With rev-vdW-DF2, we obtain for CH3NC(CH2)NCH2* + O* → CH3NC(CH2)NCH* + OH* on Ru(10-11) (remark: not checked against measurements) an energy change of the surface reaction, each species adsorbed on its own of 0.30 eV.
Calculations on the reaction Al(CH3)3* + MoO2Cl2* → Al(CH3)3Cl* + MoO2Cl* on Mo(110) with optB88-vdW//rev-vdW-DF2 (remark: this method puts whole depositions too far uphill; a pose with a barely broken bond is lower) yield an energy change of the surface reaction, each species adsorbed on its own of 0.63 eV.